Calculated properties

With DFT-r2SCAN, we obtain for bcc Mo Σ5 (310)[001] symmetrical tilt grain boundary with Cl impurity (0.78 nm² per solute atom) (remark: not checked against measurements) a surface segregation energy from a substitutional site in bulk Mo, solute left at its as-cleaved site (negative if bound) of -6.31 eV.